crystal; case; theory; remark; result
bare p(2×2)-reconstructed Si(100) with tilted dimers; reaction AlEt3 → AlEt2* + Et* (dissociative adsorption), A_cell = 1.18 nm²; RPBE//r2SCAN+rVV10; not checked against measurements; "energy change on reactant adsorption (adsorbed minus separated) -0.12 eV; relative energy of the product (non-interacting reactants taken as zero) -1.65 eV; ΔE_rxn relative to the separated reactants, best site found -1.71 eV"
(101) surface of α-cristobalite SiO2 with 4.9 Q³ silanols per nm²; "reaction O-SiH2(SiH3)* + NH3 → O-SiH2(NH2)* + SiH4 (co-reactant's ligand exchange; following O-H* + Si3H8 → O-SiH2(SiH3)* + SiH4; the grafted Si is bonded to one O of the surface), A_cell = 1.63 nm²"; r2SCAN+rVV10; not checked against measurements; "energy change on reactant adsorption (adsorbed minus separated) -0.79 eV; reaction energy from separated reactants to separated products -0.61 eV; reaction energy ΔE at the best site sampled, with reactants and products at infinite separation -1.01 eV; E(adsorbed products before desorption) − E(separated reactants) -0.86 eV; ΔE for desorption of the volatile product 0.25 eV"
(110)-oriented germanium in which every top surface atom carries one F atom; etch step (*Ge)(*GeF)2GeF + HF(g) → (*GeF)2GeF2 + *GeH (HF breaking the Ge-Ge back bond), A_cell = 1.36 nm²; r2SCAN+rVV10; not checked against measurements; "energy change on adsorption of the intact reactant (negative if bound) -0.42 eV; E_rxn (product minus isolated reactants) -0.09 eV"